DFT results

Compound	System	Functional	Remark	Energy of the initial state relative to the neutral passivated site alone [eV]	Energy of the transition state relative to the neutral passivated site alone [eV]	Energy of the final state relative to the neutral passivated site alone [eV]
near-interface O dangling bond bonded to two Al for a-Al2O3 on 1L-MoS2	2.1 Å into the amorphous Al2O3 from interface 2, total charge 0, reaction: O-H → bare O + H on a nearby anion	HSE06+D3(BJ)	one path at one site in one model; not checked against measurements	0.04	1.48	1.05